First-principles data

Compound & Space group & Theory & Remark & Formation energy per atom [eV per atom] & experiment \\
\hline
tetragonal LaTiZnGe2 & I-4m2, #119 & PBEsol & - & -0.63 & - \\
orthorhombic ordered Sn0.2Ge0.1Si0.7 & Imm2, #44 & PBEsol & - & 0.09 & - \\
monoclinic Fr2Cs3NaH6 & Cm, #8 & HSE06 & - & -0.11 & - \\
TaMoZnPt & Pmmm & HSE06 & doubtful: it includes the strain energy of another functional's geometry & -0.31 & - \\
cubic Cs2ZnGeCl6 & Fm-3m, #225 & vdW-DF3-opt1 & - & -1.62 & - \\
rhombohedral Hf2PtSe6 & R-3, #148 & r2SCAN+D3(BJ)+SOC & doubtful: it includes the strain energy of another functional's geometry & -1.10 & - \\
triclinic Cu2InAlSSe3 & P1, #1 & PBEsol & - & -0.54 & - \\
tetragonal V2NiPd5 & I4/mmm, #139 & PET-OMat-S (machine-learned potential) & - & -0.20 & - \\
CaCu2GaAl & I-4m2 & HSE06 & - & -0.27 & - \\
tetragonal Al4PAsSb2 & I-42m, #121 & LDA & - & -0.33 & - \\
rhombohedral BaCa2Zn3O3S3 & R3, #146 & PBEsol & - & -1.88 & - \\
alpha-Ta2C & P-3m1 & HSE06 & doubtful: it includes the strain energy of another functional's geometry & -0.79 & formation enthalpy = -47.2 kcal/mol (298 K) \\
Na2HgSnS4 & I-4 & PBEsol & - & -0.68 & - \\
Ag6AsPS8 & Pm & LDA & doubtful: it includes the strain energy of another functional's geometry & -0.17 & - \\
cubic NaSrP & F-43m, #216 & PET-MAD-S 1.6 (machine-learned potential) & - & -0.98 & - \\
MoTa2VC2 & Pm & rev-vdW-DF2 & doubtful: it includes the strain energy of another functional's geometry & -0.49 & - \\